free-standing HfO2 slab (parent phase: polar orthorhombic Pca21, orientation: (101), cation layers: 8), peroxide-type oxygen adsorption on both sides, 1 O per side per 36 Å² cell, polar c-axis; one-shot HSE06 on r2SCAN+rVV10 orbitals and geometries (remark: not checked against measurements); total energy of the corresponding bulk phase relative to the bulk m-phase (P21/c): 71.9 meV per cation
β-Si3N4(10-10) surface with 4.5 NH2 groups and 4.5 NH groups per nm², etch step (*N)3Si(NH2) + HF(g) + H2O(g) → (*N)3SiF + H2O(g) + NH3(g) (HF replacing NH2, with H2O as the proton's relay), simulation cell of 1.32 nm²; r2SCAN+rVV10; shift in the out-of-plane dipole per cell relative to the pre-step surface (positive toward vacuum, after reaction and loss of any volatile product): -0.09 e Å
am-Al2O3 with a surface F concentration of 7.2 at./nm², surface Al atom (bonded to F and 3 O, and to F of the adsorbate; 1.3 Å below the adsorbate-free surface's top heavy atom) beside reacted XeF2 (split into Xe (with no bond to the surface) and 2 × F (on Al)), surface coverage 0.90 nm⁻²; r2SCAN ΔSCF on r2SCAN+rVV10 geometries (remark: its lab check passed, but had no case like this; one small patch, and a learned potential made the glass; the surface is metastable, as it has a lower form; its calibration, in a metal, may not carry over; other products may be lower); Al 2p3/2 XPS binding energy referred to the vacuum level of the surface before adsorption and calibrated to a single measured peak: 81.57 eV
N on O's site in amorphous InGaZnO4 (cooled at 3 K/ps), charge -1, as a nitride ion, with N bonded to Ga at 1.85 Å, Zn at 1.93 Å, In at 2.11 Å, In at 2.20 Å; r2SCAN meta-GGA (remark: a learned potential made the glass); ω_max of the defect (harmonic, host fixed): 701 cm^-1; AIM charge q(N) of that atom: -1.55 e
amorphous ternary oxide containing indium and gallium in a mole ratio of 3 to 1, In atom (neighbours O at 2.04, 2.10, 2.16, 2.22 and 2.34 Å; nearest metal Ga at 3.16 Å; 2.38 Å from the defect) at an O vacancy (charge +1; the missing O was bonded to 3 In and 1 Ga; nearest metals Ga at 1.8 Å, In at 2.3 Å, In at 2.4 Å, In at 3.2 Å and In at 3.7 Å); r2SCAN meta-GGA (remark: a learned potential made the glass; it may ionize in a larger cell; this form is never the stable one in HSE06); s-like net spin within the atom's PAW radius: 0.009 electrons; atomic p spin population (PAW sphere): 0.004 electrons; d component of the site-projected spin magnetisation (PAW sphere): 0.003 electrons
alpha-quartz SiO2 (P3221), Ga replacing Si next to P replacing Si (Ga_Si–P_Si), charge 0, C1 symmetry, atom: the defect's P, with 4 O as neighbours; PBEsol at r2SCAN's lattice; Einstein wavenumber ν̃_E in the stiffest direction with the remaining atoms held fixed: 810 cm^-1
the gas-phase dissociative electron attachment e⁻ + TeCl(NHMe) → Te(NHMe)⁻ + Cl; ωB97M-V//ωB97X-D3(BJ) (remark: not checked against measurements); reaction threshold energy from thermochemistry at 0 K: 1.21 eV
oxidative addition reaction Mo(CO)5 + HI → MoHI(CO)5 in the gas phase; ωB97X-D3(BJ); internuclear distance R(I-H) of the ruptured bond in the reaction product: 4.27 Å; I-H Mayer BO (cleaved bond, product): 0.00; interatomic distance R(Mo-I) of the newly created bond in the product: 2.77 Å; Mayer bond order (MBO) of the newly formed Mo–I bond in the product: 1.00; interatomic distance R(Mo-H) of the newly created bond in the product: 1.69 Å; Mayer bond order (MBO) of the newly formed Mo–H bond in the product: 0.70